r²SCAN gives PdAu₂In (space group P3m1) (-1.5% [112̄0] uniaxial strain) a lattice constant a of 3.137 Å, a lattice constant c of 8.694 Å, a density of 14.02 g/cm³, a mean distance to the nearest neighbour of 2.778 Å, a shortest distance from In to its first shell of neighbours of 2.726 Å and a longest distance from In to its first shell of neighbours of 3.137 Å.
SevenNet-0 (machine-learned potential) predicts that KOsOBr₄ (space group C2/m) (remark: doubtful: it includes the strain energy of another functional's geometry) has a formation energy of -1.0 eV/atom.
HSE gives Ni5CuSb2 (space group R3m) (R3m order with 75% unlike pairs) (remark: doubtful: it includes the strain energy of another functional's geometry) a formation energy of -0.1 eV/atom.
vdW-DF predicts that MgZn7Te8 (space group I-42m) has a calculated band gap of 1.6 eV.
PET-OMat-S (machine-learned potential) gives Hg₂Zn₄SeTe₅ (space group P3m1) a shear modulus (Hill average) of 17.56 GPa, a Young's modulus (Hill average) of 45.84 GPa, an elastic constant C11 of 64.34 GPa, an elastic constant C12 of 25.70 GPa, an elastic constant C13 of 24.34 GPa and an elastic constant C33 of 77.04 GPa.
GGA-PBEsol predicts that TaNi7 (space group Fm-3m) (-1.5% uniaxial strain along [110]) has a density of states within about 0.2 eV of the Fermi level of 1.320 states/eV per atom, an energy relative to the unstrained cell of 2.252 meV/atom and a uniaxial stress, positive in tension of -4.370 GPa.
HSEsol gives InPS (space group C2/m) a calculated band gap of 1.5 eV.
HSE gives Nb₃MnSi₂Sn₂ (space group P6̄m2) a volume of 19 Å³/atom.
GGA-PBEsol predicts that Na₂HgSnS₂Te₂ (space group Fmm2) (+1.5% [001] uniaxial strain) has a calculated band gap of 0.0 eV.
HSE06+D3 predicts that C₇H₉NO₂S (space group P1) (under an applied pressure of 3 GPa) has a calculated band gap of 4.9 eV.
GGA-PBEsol predicts that CsCl-type TiRu (-0.5% [111] uniaxial strain) has a density of states within about 0.2 eV of the Fermi level of 0.262 states/eV per atom, a mean Fermi velocity of 6.913 10⁵ m/s, an energy relative to the unstrained cell of 0.307 meV/atom and a uniaxial stress, positive in tension of -1.228 GPa.
GGA-PBEsol gives Sc₂InGaN₄ (space group Ima2) an energy relative to the Amm2 order of -15.70 meV/atom.
r²SCAN predicts that Pd5Zn3 (space group Cmmm) (+3% biaxial strain in the (010) plane, other dimensions held) has a density of states within about 0.2 eV of the Fermi level of 0.342 states/eV per atom and a mean in-plane stress, positive in tension of 8.981 GPa.
SOGGA predicts that Ag₂AsOF₅ (space group Imm2) (remark: doubtful) has a hole mass (harmonic mean over directions) of 8.924 m_e.
r²SCAN gives Y₂AsSb (space group P3m1) (under an applied pressure of 1.5 GPa) a lattice constant a of 4.188 Å, a lattice constant c of 14.27 Å, a density of 5.739 g/cm³, a mean distance to the nearest neighbour of 2.977 Å, a shortest distance from As to its first shell of neighbours of 2.902 Å and a longest distance from As to its first shell of neighbours of 2.989 Å.
GGA-PBEsol predicts that SrCd₂H₆ (space group C2/m) has a hole mass (harmonic mean over directions) of 0.407 m_e.